Simulation summary

TaGe2Sb in R3m / SCAN (remark: doubtful: it includes the strain energy of another functional's geometry) / formation energy 0.24 eV atom⁻¹
BaSr2Mn3O9 in P-3m1 / LAK (remark: not the ground state; doubtful: it includes the strain energy of another functional's geometry) / formation energy -2.56 eV atom⁻¹
Sr2Zr2SSe5 in Amm2 / PBE / formation energy -1.50 eV atom⁻¹
Tl6NI3 in Fm-3m, cubic / LAK (remark: doubtful: it includes the strain energy of another functional's geometry) / formation energy -0.15 eV atom⁻¹
SrCaCu2O4 in P4/mmm / SevenNet-l3i5 (machine-learned potential) / formation energy -1.75 eV atom⁻¹
K6SbPTe8 in Amm2, orthorhombic / PBE / formation energy -0.64 eV atom⁻¹
Al2PSb in P-4m2, tetragonal / PBE / formation energy -0.32 eV atom⁻¹
Ge3Ga2Se6 in R3m, rhombohedral / LDA / formation energy -0.36 eV atom⁻¹
SnSiC2 in P-6m2 / rev-vdW-DF2 / formation energy 1.07 eV atom⁻¹
Ba2ScNbO6 in Pmm2, orthorhombic / MACE-MPA-0 (machine-learned potential) / formation energy -3.17 eV atom⁻¹
W4SiGe5 in Imm2, orthorhombic / r2SCAN / formation energy 0.91 eV atom⁻¹
Sr2SbVO6 in P4/mmm / r2SCAN+rVV10 (remark: doubtful: it includes the strain energy of another functional's geometry) / formation energy -2.70 eV atom⁻¹
NaLiCl2 in R-3m, rhombohedral / PET-OMat-S (machine-learned potential) / formation energy -1.94 eV atom⁻¹
TiGe2O6 in C2, monoclinic / r2SCAN / formation energy -2.23 eV atom⁻¹
HgCdZnTe3 in P3m1 / PBE+D3(BJ) / formation energy -0.26 eV atom⁻¹
GaInN2 in P3m1, trigonal / optB88-vdW / formation energy -0.21 eV atom⁻¹